Simulation summary

a-InGaZnO₄ (low density, 5.24 g/cc), Ga atom (bonded to 5 O at 1.85 to 2.13 Å), defect-free quenched configuration #4 | r²SCAN (remark: such values missed their lab check; a learned potential made the glass) | nuclear quadrupole coupling constant C_Q of ⁷¹Ga 19.9 MHz | asymmetry parameter η of the electric field gradient tensor 0.52
dried amorphous SiO2, with strained, exposed Si and 1.4 free OH per nm², Zr atom (in C9H17N2Zr; bonded to 2 N and 5 C, and to O of the surface) of reacted ZrCp(NMe2)3 (split into C9H17N2Zr (on O) and C2H6N (on Si)), coverage 0.69 per nm² | r2SCAN ΔSCF on r2SCAN+rVV10 geometries (remark: not checked against measurements; one small patch, and a learned potential made the glass; the surface is metastable, as it has a lower form; other products may be lower; less sure for a transition metal in a compound) | core-level Zr 3d5/2 binding-energy shift (relative to Zr bonded to 3 N and 5 C in gaseous ZrCp(NMe2)3) 0.59 eV | initial-state part of the Zr 3d5/2 shift (relative to Zr bonded to 3 N and 5 C in gaseous ZrCp(NMe2)3) 1.02 eV | final-state (screening) part of the Zr 3d5/2 shift (relative to Zr bonded to 3 N and 5 C in gaseous ZrCp(NMe2)3) -0.43 eV
NH₂/NH-terminated amorphous Si₃N₄ (4.3 NH₂/nm², 4.3 NH/nm²), reaction N-H* + SiH3(nBu) → N-SiH2(nBu)* + H2 (SiH3(nBu) = butylsilane), A = 1.16 nm² per cell | optB88-vdW//r2SCAN+rVV10 (remark: r2SCAN+rVV10 missed its lab check on barriers; its edge-sharing tetrahedra may be unusually reactive; one patch of a glass that a learned potential made; the slab has a lower form) | ΔE‡ (from the adsorbed state) 1.60 eV | E_TS relative to the separated reactants 0.80 eV
bare (110) face of tungsten, MoCl5 adsorbed on a full inhibitor layer of p-toluidine (bound by toluidine → C7H8N* + ½ H2; 2.0 per nm²), A = 1.48 nm² per cell | transition-state theory on optB88-vdW//r2SCAN+rVV10 (remark: not checked against measurements; each molecule is taken to wait as the bound ion; the adsorbed precursor is ionized, so this holds only at about one per cell; with estimated vibrations) | Arrhenius activation energy E_a,des for desorption of the intact molecule, T = 400 °C 2.64 eV | base-10 logarithm of the rate constant for desorption of the intact molecule in s⁻¹ at 250 °C -8.6 | base-10 logarithm of the rate constant for desorption of the intact molecule in s⁻¹ at 400 °C -2.9 | base-10 logarithm of the rate constant for desorption of the intact molecule in s⁻¹ at 550 °C 0.7
hydroxylated bixbyite In₂O₃(111) (3.4 bridging OH per nm²) with adsorbed ZrCl₄, non-dissociative adsorption, θ = 0.56 nm⁻² | r2SCAN+rVV10 (remark: not checked against measurements; at best metastable, as a reacted form is lower in r2SCAN+rVV10; a bond of the surface opens) | adsorption energy, negative when adsorption is favourable -3.00 eV
a-InGaZnO (In:Ga:Zn = 1:1:2), O atom (bonded to 1 In, 2 Ga and 1 Zn; 3.92 Å from the defect) at an O vacancy holding one H (charge -1; as H on metal; the missing O was bonded to 2 In and 2 Zn; nearest metals In at 1.7 Å, Zn at 1.9 Å, Zn at 2.0 Å, Zn at 2.6 Å and Zn at 3.3 Å) | r²SCAN (remark: not checked against measurements; a learned potential made the glass; it may ionize in a larger cell; metals trap two of the electrons, and in HSE06 such forms are almost never as stable as charge +1; includes a lasting rearrangement of the glass; without the cell's charged background, about 0.2 eV higher per unit of positive charge; with the core hole its sign may differ) | O 1s XPS binding energy shift (initial-state approximation) referenced to the mean of all O sites in the defect-free film 0.59 eV | O 1s binding energy shift in the initial-state approximation, relative to the same atom without the defect 0.06 eV
CoF₃ (No. 167) | RPBE//rev-vdW-DF2 (remark: not checked against measurements; open d shells are described poorly without a U) | harmonic formation enthalpy at 298 K relative to solid Co and gaseous F₂ at 1 bar -1.573 eV atom⁻¹
T-phase (P42/nmc) HfO₂ (110) film with 12 layers of metal ions and vacuum on both sides, Miller indices referred to a 3.6 × 3.6 × 5.2 Å cell, clean surface | r2SCAN on r2SCAN+rVV10 geometries (remark: not checked against measurements) | energy of the parent bulk crystal relative to the bulk monoclinic (P21/c) phase 147.5 meV per cation
H adatom on clean ZrN(100), coverage of 0.73 nm⁻² | r2SCAN+rVV10 (remark: the program warned about an electronic state) | shortest bond length between an H atom of the adsorbate and an Zr atom of the surface 1.94 Å
gas-phase reaction [BH2Et]2 → 2 BH2Et | a collision-limit estimate on ωB97M(2)//PBE0-D3(BJ) (remark: not checked against measurements) | log10 k_∞ (s⁻¹), upper bound, 200 °C 5.3 | log10 k_∞ (s⁻¹), upper bound, 300 °C 7.9 | log10 k_∞ (s⁻¹), upper bound, 400 °C 9.7
anatase polymorph of TiO₂ with 1 Y and 1 Ta incorporated substitutionally at Ti sites for every 8 formula units, relaxed to zero stress, lowest-energy configuration sampled, SG P1, axes as in ideal anatase, a ≤ b | r2SCAN+rVV10 (remark: not checked against measurements; the cell is polar, so this may be a frozen ferroelectric's response; includes local shifts around the defects) | ionic polarization P_ion (nominal charges) 5.1 μC/cm²
amorphous Ga-Zn oxide (Ga:Zn = 1:1), Zn atom (neighbours O at 1.93, 1.99, 2.01, 2.15 and 2.17 Å; nearest metal Zn at 2.76 Å; 2.98 Å from the defect) at an O vacancy holding one H (charge 0; as H on metal; the missing O was bonded to 3 Ga; nearest metals Ga at 1.8 Å, Ga at 1.9 Å, Ga at 2.3 Å, Zn at 3.1 Å and Zn at 3.2 Å) | r²SCAN (remark: a learned potential made the glass; this form is never the stable one in HSE06) | atomic s spin population ρ_s in the PAW sphere 0.003 electrons | l = 1 projected spin population in the atom's PAW augmentation sphere 0.003 electrons | l = 2 spin population in the atom's PAW augmentation sphere 0.004 electrons
one Sb atom on suspended single-layer 1H-WSe₂ with a pair of neighbouring V_Se in the upper face | RPBE on r2SCAN+rVV10 geometries (remark: the same calculation in r2SCAN+rVV10 missed its lab check) | E_bind at the most favourable binding site, free-atom reference, positive when bound 2.42 eV | penetration transition-state energy vs. free atom 3.16 eV | energy of the lowest-energy site referenced to the adatom on the pristine sheet -2.50 eV | energy difference between the penetration transition state and an adatom on the pristine sheet, positive if the transition state is higher 3.08 eV
adsorbed Ti cluster of size n = 5 on Ta(110), lowest-energy geometry found, no chemical reaction with the support | RPBE (remark: the same calculation in r2SCAN+rVV10 missed its lab check) | energy released per atom when isolated adatoms aggregate into the cluster (positive if exothermic) 0.37 eV | binding energy of one atom to the rest of the adsorbed cluster, relative to an isolated adatom (positive if bound) 0.48 eV | excess energy per atom relative to the bulk metal 0.01 eV | E_b/n relative to isolated gas-phase atoms (positive = bound) 4.81 eV | energy cost of dividing into two surface-bound clusters with 3 and 2 atoms 0.67 eV
hydrogenated amorphous silicon carbonitride (SiCN:H) with 39% H (modelled as Si36N22C28H54), reaction Si-H + CH3OH → Si-OCH3 + H2 of one molecule with one Si-H bond, mean over 3 typical bonds | PBE0-D3(BJ) on r2SCAN+rVV10 geometries (remark: the same calculation in r2SCAN+rVV10 missed its lab check on reaction energies; the glass is a bond-switching model) | reaction energy ΔE (from the isolated molecule and bare glass, byproduct released as gas, negative if favorable) -0.91 eV
Ti substituting for Si at the (131) twin boundary in C54 TiSi2, 2.74 solute atoms per nm², with a the shortest axis and c the longest | r2SCAN + Landauer transport (remark: this method missed its lab check on pure metals' clean boundaries; may not be converged) | change in specific resistance relative to the clean grain boundary 0.83 fΩ m² | area-specific resistance 2.77 fΩ m² | mean electron reflection probability 63.3 % | Landauer conductance per unit cross-sectional area 0.2288 ×10¹⁵ S/m²